First-principles data

r2SCAN+rVV10 gives GaTi2C MAX phase a Wad on Zn(0001) (r²SCAN+rVV10) of 3.36 J m-2 and an adhesion-to-cohesion ratio for contact with zinc (0001) at the r²SCAN-rVV10 level of 2.822.

r2SCAN+rVV10 with HSE06 band edges gives cubic LiBr(110) deposited on orthorhombic Rb2S3(100), coincidence cell 3 a valence-band edge of the film above that of the substrate of -1.68 eV and a conduction-band edge of the film above that of the substrate of 2.06 eV.